Simulation summary

PBE gives a +1.5%-strained surface of H₂N–Si–Si–Cl dimers a steric and strain contribution to the energy of 0.03 eV per dimer and an IP of 4.64 eV.
PBE gives the +1.5%-strained H₃CO–Si–Si(O)–H dimer configuration a steric and strain contribution to the energy of 1.11 eV per dimer.
PBE gives the oxygen-bridged dimer H₃CO–Si(NH)–O–Si–H on a surface strained by −1% a steric and strain contribution to the energy of 0.89 eV per dimer and an IP of 3.76 eV.
PBE gives H3CO–Si(O)(O)–CH2–Si–Cl dimers at +1.5% strain a steric and strain contribution to the energy of 0.93 eV per dimer and an IP of 4.00 eV.
PBE predicts that the +0.5%-strained, S-bridged dimer structure H₃C–Si–S–Si–OCH₃ has a steric and strain contribution to the energy of 0.93 eV per dimer and an IP of 4.00 eV.
PBE gives H–Si–S–Si(O)–OCH3 dimers at +1% strain a steric and strain contribution to the energy of 0.71 eV per dimer and an IP of 4.25 eV.
PBE predicts that the Br–Si(μ-O)Si–CN surface dimer (strain ε = +0.5%) has a steric and strain contribution to the energy of 0.61 eV per dimer and an IP of 7.08 eV.
PBE gives a −1%-strained surface of HO–Si–Si–H dimers a steric and strain contribution to the energy of 0.02 eV per dimer and an IP of 4.35 eV.
PBE gives HS–Si–NH–Si–Cl dimers at +0.5% strain a steric and strain contribution to the energy of 0.64 eV per dimer.
PBE gives H–Si–CH2–Si(O)–CH3 dimers at +1% strain a steric and strain contribution to the energy of 1.14 eV per dimer.
PBE gives HO–Si–CH2–Si–NH2 dimers at +1% strain a steric and strain contribution to the energy of 0.10 eV per dimer and an IP of 3.92 eV.
PBE predicts that the surface dimer HO–Si(O)(O)–CH₂–Si–CH₃ has a steric and strain contribution to the energy of 1.16 eV per dimer and an IP of 3.99 eV.